* amorphous In-Zn-O with In:Zn = 1:1, O atom (bonded to 2 In and 2 Zn; 3.96 Å from the defect) at interstitial H (charge +1; as a hydroxyl; nearest metals Zn at 2.3 Å, Zn at 2.3 Å, Zn at 2.6 Å, Zn at 2.9 Å and In at 3.0 Å): LAK on r2SCAN geometries (remark: such values missed their lab check; a learned potential made the glass) ¹⁷O quadrupole coupling constant (C_Q) 2.51 MHz
* amorphous Ga-Zn-O with Ga:Zn = 5:1, O atom (bonded to 3 Ga at 1.86 to 1.94 Å), defect-free, quenched sample 5: HSE06 on r2SCAN geometries (remark: such values missed their lab check; a learned potential made the glass) ¹⁷O quadrupole coupling constant (C_Q) 5.42 MHz
* amorphous In-Zn-O with In:Zn = 1:3, O atom (bonded to 2 In and 2 Zn; 2.80 Å from the defect) at an O vacancy with one H 3.5 Å away (charge -1; as H on metal; the missing O was bonded to 1 In and 3 Zn; the metals nearest to the vacant site are Zn at 1.5 Å, Zn at 2.0 Å, Zn at 2.1 Å, In at 2.1 Å and In at 3.5 Å): LAK on r2SCAN geometries (remark: such values missed their lab check; a learned potential made the glass; it may ionize in a larger cell; metals trap two of the electrons, and in HSE06 such forms are almost never as stable as charge +1) ¹⁷O quadrupole coupling constant (C_Q) 3.79 MHz
* amorphous In-Ga-Zn-O (In:Ga:Zn = 3:1:1), O atom (bonded to 2 In and 1 Ga; 1.59 Å from the defect) at interstitial H (charge -1; as a hydroxyl; nearest metals Ga at 2.4 Å, Zn at 2.5 Å, In at 2.6 Å, In at 2.8 Å and In at 2.9 Å): HSE06 on r2SCAN geometries (remark: such values missed their lab check; a learned potential made the glass; it may ionize in a larger cell; metals trap two of the electrons, and in HSE06 such forms are almost never as stable as charge +1; includes a lasting rearrangement of the glass) ¹⁷O quadrupole coupling constant (C_Q) 2.92 MHz
* amorphous In-Ga oxide (In:Ga = 1:2), O atom (bonded to 1 In and 2 Ga; 2.68 Å from the defect) at interstitial H (charge +1; as a hydroxyl; nearest metals Ga at 2.4 Å, Ga at 2.5 Å, In at 2.5 Å, Ga at 2.6 Å and In at 2.8 Å): r2SCAN (remark: such values missed their lab check; a learned potential made the glass) ¹⁷O quadrupole coupling constant (C_Q) 5.59 MHz, electric-field-gradient (EFG) asymmetry η 0.31
* amorphous In-Zn-O with In:Zn = 5:1, O atom (bonded to 4 In; 3.05 Å from the defect) at an O vacancy holding two H (charge 0; as two H on metals; the missing O was bonded to 3 In; nearest metals In at 1.8 Å, In at 2.3 Å, In at 2.4 Å, In at 3.1 Å and In at 3.3 Å): r2SCAN (remark: such values missed their lab check; a learned potential made the glass; the sign means little, as η is near 1) ¹⁷O quadrupole coupling constant (C_Q) -2.36 MHz, electric-field-gradient (EFG) asymmetry η 0.91
* amorphous In-Zn-O with In:Zn = 1:2, O atom (bonded to 1 In and 3 Zn at 1.94 to 2.10 Å) (the higher in coupling of 2 such), defect-free, quenched sample 4: r2SCAN (remark: such values missed their lab check; a learned potential made the glass) ¹⁷O quadrupole coupling constant (C_Q) -1.40 MHz, electric-field-gradient (EFG) asymmetry η 0.41
* amorphous Ga-Zn oxide (Ga:Zn = 2:1), O atom (bonded to 3 Ga; to 2 Ga and 1 Zn without the defect; 3.12 Å from the defect) at an O vacancy (charge +2; the missing O was bonded to 2 Ga and 1 Zn; nearest metals Ga at 2.3 Å, Ga at 2.5 Å, Ga at 2.6 Å, Zn at 3.1 Å and Ga at 3.4 Å): LAK on r2SCAN geometries (remark: such values missed their lab check; a learned potential made the glass) ¹⁷O quadrupole coupling constant (C_Q) 3.58 MHz